## amorphous (SnO2)0.68(ZnO)0.32
r2SCAN with HSE06's shift results
remark: a learned potential made the glass
computed Tauc gap energy ET: 2.16 eV
refractive index at a wavelength of 633 nm: 2.068

## amorphous (SnO2)0.63(ZnO)0.265(In2O3)0.061(Ga2O3)0.044
r2SCAN results
remark: a learned potential made the glass
static k value: 13.7

## amorphous As7Sb38Se55
r2SCAN+rVV10 results
remark: a learned potential made the glass
density (d): 5.184 g/cm³
elastic modulus (E): 18.7 GPa
mean coordination number ⟨r⟩: 2.55
average nearest-neighbor bond length: 2.635 Å
energy of formation: -0.154 eV per atom

## amorphous (SiO2)0.582(B2O3)0.17(Al2O3)0.128(La2O3)0.121
r2SCAN results
remark: a learned potential made the glass
static k value: 7.11